With DFT-r2SCAN, we obtain for Mg2AlGeP [P21/m, #11] a volume of 19.9 Å^3/atom. With DFT-r2SCAN, we obtain for SrCaPt2Mg [Imm2] a mass density of 7.712 g/cc, an average nearest-neighbor distance of 2.862 Å, a length of lattice vector a of 4.339 Å, a lattice parameter b of 5.896 Å, a c of 9.127 Å and a mean Mg-site bond distance (CN = 4) of 2.680 Å. With MACE-MPA-0 (machine-learned potential), we obtain for CaCuRuGe2 [I-4m2] a GH of 37.24 GPa, a Young's modulus (Voigt–Reuss–Hill average) of 97.97 GPa, an elastic tensor component C11 of 130.7 GPa, an elastic tensor component C12 of 49.80 GPa, an elastic tensor component C13 of 76.77 GPa and an elastic tensor component C33 of 133.7 GPa. With DFT-r2SCAN, we obtain for TaCu3 [P4/mmm, #123] a volume of 13.5 Å^3/atom. Calculations on MgHfAuZn [F-43m, #216] with DFT (LDA) yield a min. optical phonon freq. at Γ (imag. as negative) of 113.5 cm^-1. Calculations on CsZn4P3 [P4/mmm] (+2.4% uniaxial strain along [001]) with PBEsol+D3(BJ) yield a calculated smallest direct gap of 0.290 eV. With HISS, we obtain for BaSrCu [I4mm, #107] a calculated electronic band gap of 0.00 eV. Calculations on Bi2STeI2 [P3m1, #156] with DFT (LDA) yield an average electron effective mass of 0.99 m_0. With PET-MAD-S 1.6 (machine-learned potential), we obtain for Rh2PtCu3 [Amm2, #38] (shear strain of +2.25% between the [100] and [010] directions) (remark: without LO-TO splitting) a top zone-centre optical mode of 237 cm^-1. With r²SCAN+D4, we obtain for Sr2In2O5 [I-42m] a reciprocal of the direction-averaged inverse hole effective mass of 1.927 m_0. Calculations on Cu2TlAlS4 [I-42m, #121] with PET-OMat-S (machine-learned potential) yield a volume of 20.7 Å^3/atom. With DFT-PBEsol, we obtain for Mo2RuNi [I4/mmm] a longitudinal acoustic velocity (polycrystalline average) of 6.541 km s⁻¹, a transverse wave speed cT in a polycrystalline solid of 3.497 km s⁻¹ and an elastic-constant Debye temperature TD of 488.0 K.